First-principles data

## intermediate local minimum on the PES of the gas-phase insertion RhCl₃ + SiH₂ → Rh(SiH₂Cl)Cl₂, singlet, with both the old and the new bonds
ωB97M-V//ωB97X-D3(BJ) results
remark: not checked against measurements; a ground state's spin is unsure
enthalpy at 298 K with respect to the infinitely separated reactants: -404.3 kJ mol⁻¹

## splitting of chemisorbed CCCC(CF$_{2}$)O into adsorbed CCCC(CF)O and a fluorine adatom on Al-terminated θ-CuAl$_{2}$(001)
harmonic transition-state theory on RPBE//rev-vdW-DF2 results
remark: the surface itself rearranges
log10 of the backward rate constant in site⁻¹ s⁻¹ at 300 °C and unit coverages: -5.4

## Al$_{5}$W intermetallic (No. 182)
DFT (PBEsol) results
lattice parameter a: 4.8751 Å
lattice parameter c: 8.829 Å

## a-HfO$_{2}$ (6.7 OH/nm²), reaction C4H12NSi* + H2 → C4H13NSi + H* at a full inhibitor layer of bis(dimethylamino)dimethylsilane (bound by SiMe2(NMe2)2 + H* → SiC4H12N* + C2H7N; 1.7 per nm²), at a gas pressure of 10 Pa, in a 1.19 nm² simulation cell
transition-state theory on HSE06-D3(BJ)//r2SCAN+rVV10 results
remark: r2SCAN+rVV10 missed its lab check on layers' densities and losses; from a constrained structure, not a true saddle; one patch of a glass that a learned potential made; with estimated vibrations
common logarithm of the forward reaction rate coefficient (per second, from the adsorbed state) at 250 °C: -17.1

## gas-phase dissociation nPr⁻ → C2H4 + CH3⁻, parent molecule: propyl radical
ωB97M-V//ωB97X-D3(BJ) results
remark: not checked against measurements; the ion is at best metastable
fragmentation energy at 0 K: 0.89 eV

## silicon (No. 227), Ti interstitial at the Lomer dislocation, Burgers vector 1/2⟨110⟩, line along ⟨110⟩, glide plane (001), core structure: 5/7 ring, one defect per 15.4 Å of line
r2SCAN meta-GGA results
remark: not checked against measurements; the crystal between the cell's cores is strongly sheared
charge transition level ε(+1/0) at the dislocation core, relative to the bulk VBM: 0.26 eV
(+1/0) transition level above the bulk valence band maximum for the defect in bulk material: 0.69 eV

## clean (0001) face of Al$_{2}$O$_{3}$ in the alpha phase, surface O atom (bonded to 5 Al; 2.2 Å below the adsorbate-free surface's top heavy atom; one of 2 alike) beside reacted ZrCp(NMe2)3 (split into C6H18N3Zr (on Al and O) and C5H5 (on Al)), adsorbed at an areal density of 0.73/nm²
r2SCAN ΔSCF on r2SCAN+rVV10 geometries results
remark: its lab check passed, but had no case like this; other products may be lower
O 1s XPS peak position on a binding-energy scale zeroed at the adsorbate-free surface's vacuum level and calibrated with one measured line: 535.62 eV
binding energy offset of the oxygen 1s photoemission peak from the substrate's own peak: 0.28 eV
O 1s XPS shift due to initial-state effects, measured from the substrate's own peak: 0.37 eV
ΔBE_final(O 1s) vs. substrate peak: -0.09 eV

## hexagonal gallium nitride, Ge$_{Ga}$–V$_{Ga}$ pair, q = 0, S = 1, approximate C1 symmetry
DD-PBE0 on HSE06 geometries results
total spin-up minus spin-down population of the Ga atoms: -0.02 electrons
total spin-up minus spin-down population of the Ge atoms: 0.00 electrons
total spin-up minus spin-down population of the N atoms: 2.02 electrons

## O at the Cu(111)/β-Si$_{3}$N$_{4}$(0001) coincidence interface, A = 0.50 nm² per solute, coincidence lattice of 9:1 surface meshes, azimuthal rotation 0°, Si$_{3}$N$_{4}$ strained by -0.3% and -0.3%
DFT (PBEsol) results
remark: the same calculation in r2SCAN missed its lab check; an idealized interface, with no sites tried inside the Si3N4; the conductor would break within itself first; the fracture surfaces are metastable
change in Griffith work of interfacial separation per solute atom (Rice-Wang, negative if embrittling), solute on the copper fracture surface: -0.02 eV

## gas-phase ion-pair formation e⁻ + Te(SiMe3)F → Te(SiMe3)⁺ + F⁻ + e⁻
CCSD(T)//ωB97X-D3(BJ) results
remark: not checked against measurements
E$_{th}$ (thermochemical, 0 K): 8.04 eV

## the gas-phase oxidative addition RhCl(PF3)2 + HI → RhHClI(PF3)2
ωB97X-D3(BJ) results
reaction entropy change ΔS at 298 K and a pressure of 1 bar: -150.8 J/(mol K)
zero-point energy difference (products minus reactants): 9.7 kJ mol⁻¹

## HCl + Te(GeH$_{3}$)(GeH$_{2}$OH) reaction yielding TeH(GeH$_{3}$) + GeH$_{2}$Cl(OH) in water, in pure water, 1 M undissociated molecules, continuum solvation only
PBE0-D3(BJ)/SMD//B3LYP-D4 results
remark: checked against only a few measurements
reaction Gibbs energy Δ$_{r}$G at 25 °C: -15.8 kJ mol⁻¹

## monoclinic (P21/c) HfO$_{2}$ with Y on 12.5% of cation sites and F on 6.25% of anion sites, zero stress, one Hf$_{28}$Y$_{4}$O$_{60}$F$_{4}$ special quasirandom structure (SQS)
r2SCAN meta-GGA results
remark: not checked against measurements
average ion-clamped dielectric constant ε$_{∞}$: 4.34

## the reaction H2O* + Cl* → HCl* + OH* on Si-terminated NbSi2(10-12)
rev-vdW-DF2 results
remark: not checked against measurements
reaction energy for separately adsorbed reactants and products: 0.43 eV

## B-Nb2O5 (C2/c), interstitial Mo
r2SCAN meta-GGA results
remark: the spin is unsure; a lower state may be missing; the guest may have taken a host atom's site
unpaired electron count at charge +5: 1
on-site magnetic moment of Mo in the +5 charge state, integrated over the PAW sphere: 0.78 μB

## zinc-blende ZnS(110), with one H2S for each top Zn, a third of them split into SH and H, reaction S-H* + Hf(NMe2)4 → S-Hf(NMe2)3* + HNMe2 (first ligand exchange), 1.22 nm² supercell
rev-vdW-DF2//r2SCAN+rVV10 results
remark: r2SCAN+rVV10 missed its lab check on barriers; no saddle was found; the barrier from the intact adsorbed state is unknown; the reference surface relaxed to a lower form
overall barrier height, largest energy difference between any state and a later, higher one, counting desorption: 0.51 eV

## InGaZnO$_{4}$ (amorphous, low density, 5.53 g/cm³), O atom (of those within 4 Å) whose 1s level changes most at an O vacancy (charge 0)
HSE06 ΔSCF on r2SCAN geometries results
remark: not checked against measurements; a learned potential made the glass; some sites may ionize in a larger cell; some sites include a lasting rearrangement of the glass
average O 1s binding energy shift of 31 sites with respect to the O average in the defect-free film: -0.12 eV
lowest O 1s core-level shift among 31 sites, relative to the mean O 1s binding energy of the defect-free film: -1.20 eV
E$_{b}$(O 1s, highest of 31 sites) − E$_{b}$(O 1s, defect-free film mean): 1.27 eV
1σ scatter in ΔE$_{B}$(O 1s) over 31 sites: 0.58 eV
chemical shift of the O 1s binding energy with respect to its average in the defect-free film, averaged over the 5 O atoms bound to 2 Ga and 1 Zn: 0.13 eV
chemical shift of the O 1s binding energy with respect to its average in the defect-free film, averaged over the 4 O atoms bound to 2 In and 1 Ga: -0.31 eV

## the gas-phase ligand exchange Ir(acac)(CO)2 + SiCl4 → IrCl(CO)2 + SiCl3OC(CH3)(CHC(CH3)(O)), acac: acetylacetonate
ωB97M-V//ωB97X-D3(BJ) results
remark: not checked against measurements
ΔH of reaction at 298 K: 105.5 kJ mol⁻¹
Gibbs free energy change for the reaction at 100 °C and 1 bar: 91.1 kJ mol⁻¹
Gibbs free energy change for the reaction at 200 °C and 1 bar: 87.6 kJ mol⁻¹
Gibbs free energy change for the reaction at 300 °C and 1 bar: 84.2 kJ mol⁻¹
Gibbs free energy change for the reaction at 400 °C and 1 bar: 80.8 kJ mol⁻¹

## zinc-blende SiGe, point defect Ge$_{i}$, ordered alloy, total magnetic moment 0 μB for q = +2 and 1 μB for q = +1
r2SCAN meta-GGA results
remark: one charge is never the lowest (negative U); this method missed its lab check
(2+/+) double donor level above the valence band: 0.54 eV
(2+/+) double donor level below the conduction band: 0.23 eV

## TiNi$_{2}$Cu intermetallic (No. 59), with b the longer of the a and b axes
r2SCAN + Boltzmann transport results
remark: this method missed its lab check
phonon-limited electrical resistivity along a at 673 K: 25.5 μΩ cm
ρ$_{ph}$ along the b axis at 673 K: 30.3 μΩ cm
c-axis phonon-limited resistivity at 673 K: 65.8 μΩ cm
orientationally averaged phonon-limited resistivity at 673 K: 34.3 μΩ cm

## sinoite (disilicon dinitride oxide), point defect Al$_{Si}$, lowest-energy configuration for each charge state
HSEsol results
remark: the supercell may bias an open shell's anisotropy; not checked against measurements
P$_{min}$ (q = 0), lowest principal value of the elastic dipole tensor P$_{ij}$ (P > 0 for expansion): 2.7 eV
median of the three elastic dipole tensor eigenvalues for the defect with charge 0 (positive when the crystal tends to expand): 6.2 eV
largest principal value of the elastic dipole tensor in charge state 0 (positive for lattice expansion): 8.3 eV

## alpha-gallium oxide (No. 167), point defect Bi$_{Ga}$
r2SCAN with HSE06 band edges results
remark: a further charge may be stable
highest stable defect charge state: 2 e
lowest stable defect charge state: 0.00 e

## aqueous-phase [Mg(H$_{2}$PO$_{4}$)(H$_{2}$O)$_{5}$]+, octahedral, singlet, ligand bound by 1 phosphoryl O, protonated at phosphoryl O ×2; ligand, in any protonation state: phosphate
ωB97M-V/SMD//B3LYP-D4 with no outer waters results
Wiberg bond order from Mg to the ligand's phosphoryl O: 0.11
WBI(Mg–OH₂): 0.09

## Ta single atom on suspended monolayer h-BN with a single V_N defect
r2SCAN+rVV10 results
remark: this method missed its lab check
energy of the transition state for crossing the sheet, with the free atom as zero: -2.82 eV
formation energy of the pass-through transition state, referenced to bulk Ta: 5.48 eV
energy change from an adatom on the pristine sheet to the transition state for crossing the sheet: -2.02 eV